Simulation summary

formula; space group; experiment; theory; bulk elastic modulus [GPa]
AcNiC2; Amm2, orthorhombic; -; GGA-PBEsol; 136
Zr3W2N6; R-3m, rhombohedral; -; r²SCAN; 107
Pt3Te2; R-3m, rhombohedral; -; r2SCAN+rVV10; 64
K12Hg2BiTe5; R-3m, rhombohedral; -; r2SCAN+rVV10; 16
Al12Si; Im-3, cubic; -; r²SCAN; 80
tetragonal Mo2N; -; Mo2N (phase not stated): bulk modulus 301 GPa; GGA-PBEsol; 322
Ni17Rh2O20; P-1; -; r2SCAN+U; 203
Ce4PdO9; Fmmm, orthorhombic; -; r²SCAN; 182
γ-CuI; F-43m; bulk modulus 35.5 GPa; r²SCAN; 44
Bi4TeSe5; P2/m, monoclinic; -; r2SCAN+rVV10; 33
orthorhombic SiS2; Ibam, orthorhombic; -; r2SCAN+D4; 16
Ac6AsS5; C2/m, monoclinic; -; r²SCAN; 75
MgHfTe3; R-3, rhombohedral; -; r2SCAN+rVV10; 50
Ti8C7; P-1, triclinic; -; r²SCAN; 227
Ti4SiB7; Cmcm; -; GGA-PBEsol; 243
In2HfTe4; P-3m1, trigonal; -; r2SCAN+rVV10; 25
W7Re2B4C7; Pmm2; -; r²SCAN; 390
Ti6NiSb6; P-62m; -; r²SCAN; 105
Pd8GeTe; P-4, tetragonal; -; r2SCAN+rVV10; 160
Ca7Mn16SiAs16; Cm, monoclinic; -; r²SCAN; 56
La2CrO6; C2/c, monoclinic; -; r²SCAN; 109
Ti4Sb2S11; P3; -; r2SCAN+rVV10; 25
In2Mo5O10; P-1, triclinic; -; r²SCAN; 174
RuSiAsP; Pmc2_1, orthorhombic; -; GGA-PBEsol; 153
Sr4CuFe3O12; Im-3m, cubic; -; r²SCAN; 162
Ag8ReSb7Te16; R-3m, rhombohedral; -; LDA; 66
SrIn2S4; Cccm, orthorhombic; -; r2SCAN+rVV10; 39
KSc2Sb2; I4/mmm; -; r2SCAN+rVV10; 21
Hf3TiC2N2; R-3m; -; r²SCAN; 258
Li29Zn2O(CN2)15(NH2); P1, triclinic; -; r²SCAN; 49
Y2Ge3O9; P6_3/m, hexagonal; -; r²SCAN; 78
KNb2AsS2; P-6m2, hexagonal; -; r2SCAN+rVV10; 99